First-principles data

Calculations on the recoil ejection of HfF from the surface of initially clean a-HfO2 carrying 0.8 HF per square nanometre (HfF launched as a whole with 27.29 eV along the outward normal, its Hf having 5 bonds to surface O and lying 2.00 Å below the outermost atom, 1.19 nm² surface cell, T = 0 K, single trajectory) with r2SCAN molecular dynamics (remark: a learned potential made the glass) yield a change in potential energy ΔU at t = 91.3 fs of 12.43 eV, a change in potential energy ΔU at t = 110.8 fs of 13.41 eV, a change in potential energy ΔU at t = 128.8 fs of 14.55 eV, a change in potential energy ΔU at t = 149.8 fs of 15.30 eV, a change in potential energy ΔU at t = 170.8 fs of 16.13 eV and a change in potential energy ΔU at t = 194.8 fs of 16.35 eV. Calculations on an O atom (neighbours Zn at 1.96 Å (which has 3 O), Ga at 2.03 Å (3 O), In at 2.13 Å (5 O), Zn at 2.19 Å (4 O); 2.96 Å from the defect) at an O vacancy (charge 0; the missing O was bonded to 2 In, 1 Ga and 1 Zn; nearest metals Ga at 1.6 Å, In at 1.9 Å, Zn at 2.3 Å, In at 2.7 Å and Ga at 3.0 Å) in non-crystalline In–Ga–Zn oxide with [In]:[Ga]:[Zn] = 1:1:2 (spectral broadening 1 eV, measured ZnO peak used as the energy calibration standard) with LAK with a full core hole on r2SCAN geometries (remark: such values missed their lab check; a learned potential made the glass; includes a lasting rearrangement of the glass) yield a X-ray absorption onset E_onset at the O K edge (0.25 Mb criterion) of 531.46 eV, an E_centroid (O K-edge XAS, 528–548 eV) of 538.31 eV, a X-ray absorption peak energy Ep (O K edge, 1st of 2 peaks) of 532.8 eV and an O K-edge NEXAFS peak energy (2nd peak out of 2) of 536.4 eV. Calculations on the reaction AsH3(g) + CH3* → AsH2* + CH4(g) (exchange with a surface group; the molecule's H atom bonds to the surface group's C atom, and the rest of the molecule stays on the surface) at a surface Al atom on otherwise clean AlAs(110) (a neighbouring As bears H, 1.36 nm² cell) with rev-vdW-DF2//r2SCAN+rVV10 (remark: not checked against measurements) yield a reaction energy from separated reactants to separated products of -0.74 eV and a pre-desorption reaction energy, from separated reactants to adsorbed products of -0.94 eV. Calculations on the band of the umbrella of CH3 bonded to Si (3 modes per cell) at the reacting site after the step N-H* + SiMe3(NMe2) → N-SiMe3* + HNMe2 on a-Si3N4 with 4.3 NH2 sites/nm² and 4.3 NH sites/nm² (1.2 nm² per periodic cell) with rev-vdW-DF2 (remark: such values missed their lab check in r2SCAN+rVV10; one small patch, and a learned potential made the glass; the product may have lower forms) yield an ω_harm (intensity-weighted mean) of 1227 cm-1. With RPBE on r2SCAN+rVV10 geometries, we obtain for a short-circuited Mo(110)/HfO2(001)/Mo(110) capacitor with a polar Pca2_1 film (8 cation planes thick, bcc Mo strained to fit the film, abrupt single-domain model, polarization counted from cubic fluorite, with 1/2 O removed for each outermost cation at its top interface) (remark: not checked against measurements) an average electron barrier of the two contacts, poled up minus poled down of -0.67 eV and an energy per unit area for upward polarization relative to downward of 0.30 J m⁻². With r2SCAN+rVV10, we obtain for an adsorbed Ag monomer on two Ag monolayers grown pseudomorphically on Mo(110) (remark: probably depends on the cell's size; the added element's arrangement is assumed) an adatom–Ag bond length (shortest) at the lowest-barrier diffusion transition state of 2.66 Å, a zTS − z_top(clean) for the lowest-barrier hop of 2.19 Å, a q_Bader(TS), lowest-barrier hop of 0.01 e and an absolute value of the Hirshfeld-projected spin moment on the adatom, easiest-hop TS of 0.00 Bohr magnetons. With DFT-r2SCAN, we obtain for 4H-SiC:O (P63mc, [O] = 3.0×10²¹ cm⁻³, 6.25% of Si sites) (periodic neutral impurity centers of C1h symmetry, pseudo-cubic site with a first shell of 4 C, pristine r2SCAN lattice vectors, non-SOC calculation) (remark: not checked against measurements; the structure may be peculiar to so small a cell; another form is close in energy, and other methods may prefer it; the valence band edge is ill-defined) a shift on doping of the fourth-lowest level into which the valence band edge splits of 0.467 eV and a spectral weight of the fourth-lowest level into which the valence band edge splits of 26 %. With DFT-HSE06, we obtain for interstitial O near the monoclinic HfO2(001)/amorphous SiO2 interface (5.1 Å into the monoclinic HfO2 from interface 2, bonded to 3 Hf + 1 O at charge +2, bonded to 3 Hf at charge -2) (remark: one site in one model; the defect moves or rebonds away from this site; not converged with the cell's size; this method missed its lab check) a height of the +2/0 charge-state transition level above the valence band maximum of monoclinic HfO2 of 1.05 eV, an EC(m-HfO2) − E(+2/0) of 4.63 eV, a defect level (+2/0) above EV of a-SiO2 of 1.61 eV and a trap depth below the conduction band of amorphous SiO2, +2/0 transition of 5.86 eV. With r2SCAN+rVV10, we obtain for a surface W atom (bonded to H and 10 W, and to C of the adsorbate; level with the adsorbate-free surface's top heavy atom; one of 2 alike) beside the adsorbed product of the step NMe2* → NMe* + CH3* (earlier: NMe2 is adsorbed alone) on uncovered (110) face of tungsten (θ = 0.88 nm⁻²) (remark: the product may have lower forms) a bonded W–H distance of 2.19 Å, a smallest bond length d(W–W) of 2.70 Å, a longest W–W bond length of 3.16 Å and a surface–adsorbate W–C bond length of 2.44 Å. With r2SCAN ΔSCF on HSE06 geometries, we obtain for an O atom (bonded to 1 Si at 1.60 Å and 1 Ga at 1.84 Å with an angle of 130°; 5.0 Å from the defect's centre; 0.9 Å into the amorphous SiO2 from the interface) at an N vacancy (charge +1; 3.4 Å into the GaN from the interface) in a stack of SiO2-on-GaN heterostructure with (1-100) substrate orientation (remark: atoms' shifts narrowly missed their lab check; one small model of the interface) an O 1s CLS vs. the same atom with the defect absent of 0.56 eV. Calculations on gaseous Bi(SiH3)3 (name: tris(silyl)bismuth) with G0W0@ωB97X-D3(BJ)//ωB97X-D3(BJ) (remark: not checked against measurements) yield an ionization energy of occupied level 2, counted from the highest, degenerate levels grouped of 9.6 eV, an ionization energy of occupied level 3, counted from the highest, degenerate levels grouped of 12.3 eV, an ionization energy of occupied level 4, counted from the highest, degenerate levels grouped of 12.8 eV, an ionization energy of occupied level 5, counted from the highest, degenerate levels grouped of 13.1 eV, an ionization energy of occupied level 6, counted from the highest, degenerate levels grouped of 16.6 eV and an ionization energy of occupied level 7, counted from the highest, degenerate levels grouped of 17.6 eV. Calculations on the band of the Ge-P stretch of PH2 bonded to Ge (one mode per cell) at the reacting site after the step PH3(g) → PH2* + H* (at two bonded surface atoms (bare Ge and bare Ge)) on otherwise H-covered Si(110) (1.3 nm² cell) with DFT-PBEsol (remark: not checked against measurements; the product may have lower forms; rough, from few k-points) yield an absolute IR intensity A per cell (E ∥ surface, both directions summed) of 0.7 km/mol. With RPBE//r2SCAN+rVV10, we obtain for a rearranged form of α-cristobalite SiO2(101) with NH2, after adsorbing 3.7 HF per nm² (1.63 nm² cell) (remark: the surface is metastable, as it has a lower form) a shift of the vacuum level from the unmodified surface, relative to the potential deep in the slab of 0.36 eV. Calculations on a Ga atom (neighbours O at 1.86, 1.89 and 1.90 Å; H at 1.57 Å; nearest metal In at 3.00 Å; 1.57 Å from the defect) at an O vacancy holding one H (charge -1; as H on metal; the missing O was bonded to 2 In, 1 Ga and 1 Zn; nearest metals In at 1.7 Å, Ga at 2.0 Å, In at 2.4 Å, Zn at 2.7 Å and Zn at 3.4 Å) in low-density amorphous InGaZnO4 (4.75 g/cm³) with HSE06 on r2SCAN geometries (remark: such values missed their lab check; a learned potential made the glass; it may ionize in a larger cell; metals trap two of the electrons, and in HSE06 such forms are almost never as stable as charge +1) yield a quadrupole interaction constant C_Q of the ⁷¹Ga nucleus of -16.4 MHz and an electric field gradient asymmetry parameter of 0.58. Calculations on beryllium substituting for gallium paired with a beryllium interstitial in hexagonal GaN (charge +1, Cs symmetry, atom: the defect's Be with the shorter distance to its nearest N, with 3 N and 1 Be as neighbours) with DFT-r2SCAN yield a single-atom spring constant k_max along the stiffest direction with all other atoms clamped of 27.3 eV/Å², an intermediate principal value of the onsite force-constant tensor Φii (all other atoms clamped) of 8.12 eV/Å² and a minimum principal value of the onsite force-constant tensor Φii (all other atoms clamped) of 5.76 eV/Å². With r2SCAN+rVV10, we obtain for an O atom (in C5MoO5; bonded to C, and to Co of the surface; one of 2 alike) of the adsorbed product of the step Mo(CO)6 → Mo(CO)5* + CO* on uncovered (0001) face of cobalt (θ = 1.19 nm⁻²) (remark: the product may have lower forms) a bonded O–C distance of 1.22 Å, an O–Co bond length to the surface of 2.07 Å and a height above the topmost non-hydrogen atom of the adsorbate-free surface of 2.1 Å. Calculations on an O atom (bonded to C, and to Zr of the surface) of intact adsorbed EtCOOH on pristine monoclinic ZrO2(-111) (θ = 0.75 nm⁻²) with r2SCAN ΔSCF on r2SCAN+rVV10 geometries (remark: not checked against measurements; at best metastable, as a reacted form is lower; a bond of the surface opens) yield a ΔEB(O 1s) relative to gaseous CH3CH2COOH, O bonded to C of -1.89 eV, an initial-state part of the O 1s shift (relative to O bonded to C in gaseous EtCOOH) of 0.13 eV and a final-state (screening) part of the O 1s shift (relative to O bonded to C in gaseous EtCOOH) of -2.02 eV. With HISS, we obtain for an As vacancy with extra O near the As-terminated In0.5Ga0.5As(001)/Al2O3 interface (1.1 Å deep in In0.5Ga0.5As, interface 1, top As-terminated In0.5Ga0.5As(001)/Al2O3 interface) (remark: one site in one model; one charge is only metastable; includes a wider rearrangement of the stack; the same calculation in HSE06 missed its lab check) an Et − Ev (0/-1), In0.5Ga0.5As of -0.40 eV. Calculations on NaCl-type AlN with 12.5% Ga and 12.5% Gd substitution on the cation sublattice (0 GPa, Al36Ga6Gd6N48 quasirandom supercell, single configuration) with r2SCAN+rVV10 yield a mean atomic charge of Al from Bader analysis of 2.52 e, a mean atomic charge of Gd from Bader analysis of 1.90 e, a mean atomic charge of Ga from Bader analysis of 1.70 e and a mean atomic charge of N from Bader analysis of -2.34 e. With DFT-HSE06, we obtain for a Si dangling bond (backed by one Ge, one O and one Si) near the interface of HfO2/SiO2 on Si0.75Ge0.25(001) strained to Si (0.6 Å into the Si0.75Ge0.25 from interface 1, the upper (001) face of Si0.75Ge0.25 against SiO2, total charge -1, reaction: Si-H → bare Si + H in a nearby bond) (remark: one path at one site in one model; the bonds that change differ from those named; this method missed its lab check) an energy of the transition state relative to the neutral passivated site alone and an electron at the conduction edge of Si0.75Ge0.25 of 2.63 eV and an energy of the final state relative to the neutral passivated site alone and an electron at the conduction edge of Si0.75Ge0.25 of 2.09 eV. With r2SCAN+rVV10, we obtain for the Nb_6 cluster on a 1T-HfS2 monolayer (lowest-energy isomer identified, without surface reaction) (remark: this method missed its lab check; rests on an intact structure that is metastable against reacting with the surface) a binding energy per atom relative to isolated adatoms (positive = bound) of 0.45 eV, a detachment energy of one atom to an isolated adatom of 0.91 eV, an energy per atom above the bulk-metal reference of 1.85 eV, an Eb = (E_slab + n E_atom − E_cluster/slab)/n of 4.91 eV and a fragmentation energy into adsorbed clusters of 4 and 2 atoms of 1.44 eV. Calculations on a single Pt adatom at an A step (with a square microfacet) of Os(0001) with transition-state theory on PBEsol with r2SCAN+rVV10's prefactor (remark: the same calculation in r2SCAN+rVV10 missed its lab check on barriers) yield an on-terrace surface-diffusion hopping rate per path at 25 °C of 370000 s⁻¹, an on-terrace surface-diffusion hopping rate per path at 100 °C of 8.5e+06 s⁻¹, an on-terrace surface-diffusion hopping rate per path at 250 °C of 3e+08 s⁻¹ and an on-terrace surface-diffusion hopping rate per path at 400 °C of 2.2e+09 s⁻¹. With DFT-HSE06, we obtain for hafnium substituting for aluminum paired with a hydrogen interstitial in α-Al2O3 (charge +1, spin 1/2, about C1 symmetry, nucleus: O with 3 Al at 1.85 to 2.00 Å and 1 Hf at 1.99 Å, 2.33 Å from the atom with the most spin) (remark: this charge is never the stable one) a ¹⁷O A_iso of -3.44 MHz, an anisotropic ¹⁷O hyperfine coupling constant b (A∥ = a + 2b) of -4.13 MHz, a ¹⁷O nuclear quadrupole coupling e²Qq/h of 2.40 MHz, an asymmetry parameter η of 0.84, a N↑ − N↓ in the atom's Voronoi cell of 0.022 electrons and a Ns↑ − Ns↓ in the atom's PAW sphere of 0.001 electrons. With B3LYP-D4/C-PCM, we obtain for the second transition state in the aqueous oxidation of the Si-Si bond of SiF3-Si(SiH3)(GeH3)2 (a cluster model of SiGe) by peracetic acid (3 further explicit waters, etchant at 1 mol/L, multistep oxidation; at this point: Si-O forms, Si-Si breaks, O-O breaks and H transfer) a distance between the central Si and the leaving Si of 2.416 Å and a magnitude of the imaginary frequency ν‡ of 415 cm-1.